First-principles data

1. AlGa2P3 in Imm2: HSE06@PBE calculated band gap 2.28 eV
2. La2FeAlO6 in Fm-3m: PBEsol (remark: doubtful: the run may have ended in a false, metastable or unconverged electronic or spin state) magnetic moment 0.50 Bohr magnetons per atom
3. MgSb2Sn in #160, on the lattice of MgSnBi2: LDA+SOC average band velocity magnitude at EF 3.356 10⁵ m/s
4. Ge2SSe in R-3m: LAK (remark: doubtful: the gap is so narrow that the bands may be inverted) CBM effective mass 0.11 mₑ
5. O4TiV in #65: MACE-MPA-0 (machine-learned potential) volume 10.6 Å^3/atom
6. Cu12SbSn3 in #25: LAK (remark: doubtful: it includes the strain energy of another functional's geometry) ΔEf 0.09 eV per atom
7. ordered Sn0.5Si0.5O2 in #109: PET-MAD-S 1.6+D3(BJ) (machine-learned potential) volume 9.9 Å^3/atom
8. In2GaP3 in P3m1, +1.5% uniaxial strain along [0001]: PBEsol volume 23.8 Å^3/atom